{"formula": "reaction of adsorbed TiBr4 with adsorbed AlCl2 to give adsorbed AlBrCl2 and adsorbed TiBr3 on Al-terminated γ-TiAl(110)", "xc": "rev-vdW-DF2", "Ti-Br distance in the transition state (breaking bond) [Å]": 3.09, "Br-Al distance in the transition state (forming bond) [Å]": 2.61, "magnitude of the transition state's imaginary frequency (rigid slab) [cm-1]": 36, "net Bader charge on the adsorbate in the transition state [e]": -2.25, "zero-point correction to the forward barrier [eV]": -0.01}
{"formula": "Al* + TiBr4* → AlBr* + TiBr3* on Al-terminated Al3Ti(110)", "xc": "rev-vdW-DF2", "Ti-Br distance in the transition state (breaking bond) [Å]": 4.51, "Br-Al distance in the transition state (forming bond) [Å]": 3.06, "magnitude of the transition state's imaginary frequency (rigid slab) [cm-1]": 34, "net Bader charge on the adsorbate in the transition state [e]": -1.47, "zero-point correction to the forward barrier [eV]": -0.02}
{"formula": "loss of one Br atom from adsorbed Ti(NH2)Br4 to the N/Ti-terminated TiN(100) surface, leaving Ti(NH2)Br3* and Br*", "xc": "rev-vdW-DF2", "Ti-Br distance in the transition state (breaking bond) [Å]": 3.63, "magnitude of the transition state's imaginary frequency (rigid slab) [cm-1]": 17, "net Bader charge on the adsorbate in the transition state [e]": -1.10, "zero-point correction to the forward barrier [eV]": -0.01}
{"formula": "reaction TiBr4* + Si* → TiBr3* + SiBr* on Si/Ti-terminated C54-TiSi2(131) (axes a < b < c)", "xc": "rev-vdW-DF2", "Ti-Br distance in the transition state (breaking bond) [Å]": 4.17, "Br-Si distance in the transition state (forming bond) [Å]": 2.84, "magnitude of the transition state's imaginary frequency (rigid slab) [cm-1]": 81, "net Bader charge on the adsorbate in the transition state [e]": -0.75, "zero-point correction to the forward barrier [eV]": -0.01}